DFT results

## TaW4Mo4 (I4/mmm), (100) surface, 4.7 Å film
PET-OMat-S (machine-learned potential) results
surface energy: 3.50 J/m²

## PoSbBr (P3m1, No. 156), Sc_{Po} center, 1/9 substitution
HSE06+D3(BJ) results
calculated widest gap near the Fermi level: 0.638 eV
calculated gap between filled and empty levels: 0.000 eV
net spin moment of the cell: 1 μB
largest spin moment on one atom: 0.152 μB

## Fe6Ga (R-3m), (0001) surface, 5.7 Å film
r2SCAN results
magnetic moment: 2.37 μB per atom

## MgHfIr2 (Fm-3m, No. 225)
r²SCAN-L results
formation energy: -0.90 eV per atom

## ordered Hf0.5Ti1.5BiP (P3m1, No. 156), (11-20) slab, 7.3 Å thick layer
r²SCAN+D3(BJ)+SOC results
work function: 4.21 eV

## CsCuS (Cmcm, No. 63), (100) slab, 5.3 Å thick layer
HSE06 results
surface energy: 0.16 J/m²

## Cd5HgS2Se4 (P1)
PBEsol results
calculated band gap: 0.35 eV

## VTe5, P_{Te} center (6-fold site) in a sheet, 1/30 substitution
HSEsol results
remark: doubtful: this k-mesh is coarse for a metal
work function: 4.66 eV